First-principles data

Hf2Ni5Cu2 (C2/m); r2SCAN; ε″ (interband, 0.5 eV): 75; ε″ (interband, 0.75 eV): 51; ε″ (interband, 1 eV): 43; ε″ (interband, 1.25 eV): 42; ε″ (interband, 1.5 eV): 36; ε″ (interband, 2 eV): 22